Calculated properties

Q: What does LAK on r2SCAN geometries give for an O atom (bonded to 1 In, 1 Ga and 1 Zn; 2.89 Å from the defect) at interstitial H (charge +1; as a hydroxyl; nearest metals Zn at 2.4 Å, Ga at 2.5 Å, Ga at 2.6 Å, In at 2.8 Å and In at 3.0 Å) in low-density amorphous InGaZnO4 (4.75 g/cm³) (remark: such values missed their lab check; a learned potential made the glass; includes a lasting rearrangement of the glass)?
A: The quadrupole coupling C_Q of ¹⁷O is 5.34 MHz.